Calculated properties

When inward N diffusion at Ru(0001) (5.2 nitrogen adatoms per square nanometer (3 per cell), all left on the surface but the most weakly bound, which moves from its best buried site no deeper than 2.15 Å to its best site 2.15 to 4.3 Å deep) is calculated with RPBE on rescaled rev-vdW-DF2 geometries (remark: not checked against measurements), the overall barrier height excluding zero-point energy is 1.60 eV.